DFT results

compound, case, theory, remark, result
amorphous Si3N4 with 4.3 F and 4.3 NH per nm², "reaction N-H* + HfCl4 → N-HfCl3* + HCl, 1.16 nm² cell, gas at 10 Pa", transition-state theory on ωB97M-V//r²SCAN+rVV10, not checked against measurements; its edge-sharing tetrahedra may be unusually reactive; one patch of a glass that a learned potential made; the slab has a lower form; with estimated vibrations, kB T² d ln k_des/dT for the gaseous product at 250 °C 0.32 eV; log10 of the first-order rate constant for desorption of the gaseous product in s⁻¹ at 250 °C 11.7
"a-SiO2 surface terminated by OH (4.1 nm⁻²), with Ru(PhEt)(Et-chd) anchored through Ru to the O of a surface O-H group whose H has moved to the Et-chd ligand", "reaction Ru(PhEt)(Et-chd·H)* + H2 → RuH(PhEt)* + Et-chd·H2, A = 1.45 nm², P = 10 Pa", transition-state theory on rev-vdW-DF2//r²SCAN+rVV10, not checked against measurements; one patch of a glass that a learned potential made; the precursor's own reaction is doubtful; the slab has a lower form, kB T² d ln k_des/dT for the gaseous product at 250 °C 0.59 eV; log10 of the first-order rate constant for desorption of the gaseous product in s⁻¹ at 250 °C 11.8
a-Al2O3 (7.2 OH/nm²), "reaction OH* + imidazole → N2C3H3* + H2O, A = 1.11 nm², P = 10 Pa", transition-state theory on rev-vdW-DF2//r²SCAN+rVV10, not checked against measurements; one patch of a glass that a learned potential made; other bonds change too; the slab has a lower form, kB T² d ln k_des/dT for the gaseous product at 250 °C 0.80 eV; log10 of the first-order rate constant for desorption of the gaseous product in s⁻¹ at 250 °C 8.7
amorphous HfO2 with 6.7 OH per nm², "reaction [C4H10O3P]H* + Ru(EtCp)2 → [C4H10O3P]Ru(EtCp)* + EtCpH (Ru(EtCp)2 = bis(ethylcyclopentadienyl)ruthenium) at a full inhibitor layer of butylphosphonic acid (bound by BuPO3H2 + OH* → PC4H10O3* + H2O; 3.3 per nm²), 1.19 nm² cell, gas at 10 Pa", transition-state theory on r²SCAN+rVV10, not checked against measurements; one patch of a glass that a learned potential made; with estimated vibrations, kB T² d ln k_des/dT for the gaseous product at 250 °C 0.79 eV; log10 A (s⁻¹) for desorption of the gaseous product at 250 °C 18.7; log10 of the first-order rate constant for desorption of the gaseous product in s⁻¹ at 250 °C 11.1